According to DFT (r2SCAN), Ir₂RuW₃ (P4/mmm, tetragonal) has a reflectance (450 nm) of 62 %, a reflectance (550 nm) of 57 %, a reflectance (633 nm) of 56 % and a reflectance (650 nm) of 57 %.

At the DFT (r2SCAN) level, Ag₉Zr (C2/m, monoclinic) shows a reflectance (450 nm) of 66 %, a reflectance (550 nm) of 64 %, a reflectance (633 nm) of 63 % and a reflectance (650 nm) of 63 %.

According to r2SCAN+rVV10, CsSSeU (R3m, rhombohedral) has a reflectance (450 nm) of 16 %, a reflectance (550 nm) of 12 %, a reflectance (633 nm) of 11 % and a reflectance (650 nm) of 11 %.

According to DFT (r2SCAN), Ag4InBi (F-43m) has a reflectance (450 nm) of 68 %, a reflectance (550 nm) of 63 %, a reflectance (633 nm) of 61 % and a reflectance (650 nm) of 61 %.

At the DFT (r2SCAN) level, La₁₂Si₅Zn (Immm, orthorhombic) shows a reflectance (450 nm) of 52 %, a reflectance (550 nm) of 58 %, a reflectance (633 nm) of 58 % and a reflectance (650 nm) of 58 %.

At the DFT (r2SCAN) level, ScNb2Ge2 (P4/mbm) shows a reflectance (450 nm) of 49 %, a reflectance (550 nm) of 52 %, a reflectance (633 nm) of 51 % and a reflectance (650 nm) of 51 %.

At the DFT (r2SCAN) level, Ca₂Pd₄Sb₃Zn (P4̄m2, tetragonal) shows a reflectance (450 nm) of 40 %, a reflectance (550 nm) of 52 %, a reflectance (633 nm) of 58 % and a reflectance (650 nm) of 59 %.

At the DFT (r2SCAN) level, PdScZn₂ (Fm3̄m, cubic) shows a reflectance (450 nm) of 36 %, a reflectance (550 nm) of 50 %, a reflectance (633 nm) of 63 % and a reflectance (650 nm) of 62 %.

According to DFT (r2SCAN), CaSc3Zr2N6 (C2/m) has a reflectance (450 nm) of 27 %, a reflectance (550 nm) of 22 %, a reflectance (633 nm) of 15 % and a reflectance (650 nm) of 14 %.

According to DFT (r2SCAN), Al₂CaLa₄ (R3̄m, rhombohedral) has a reflectance (450 nm) of 60 %, a reflectance (550 nm) of 60 %, a reflectance (633 nm) of 60 % and a reflectance (650 nm) of 59 %.

According to DFT (r2SCAN), Ga₄Zn₂Zr₃ (C2/m, monoclinic) has a reflectance (450 nm) of 46 %, a reflectance (550 nm) of 48 %, a reflectance (633 nm) of 50 % and a reflectance (650 nm) of 50 %.

According to DFT (r2SCAN), Au₂ScZr (Pm, monoclinic) has a reflectance (450 nm) of 44 %, a reflectance (550 nm) of 52 %, a reflectance (633 nm) of 54 % and a reflectance (650 nm) of 54 %.